ScZn11Al [C2/m] was studied in r²SCAN, where its ⟨V_Bader⟩(Sc) equals 12.8 Å^3, its ⟨V_Bader⟩(Zn) equals 15.5 Å^3 and its ⟨V_Bader⟩(Al) equals 10.4 Å^3.